First-principles data

compound	space group	functional	result
La5U2S12	C2/m, monoclinic	DFT-HSE06	computed band gap 0.17 eV
Cr2VS4	Cm	DFT-r2SCAN	bulk over shear modulus 1.47; longitudinal sound speed 6.21 km/s; transverse sound speed 3.71 km/s; mean sound speed 4.10 km/s; Debye temperature 480 K; minimum lattice thermal conductivity 1.2 W/(m K)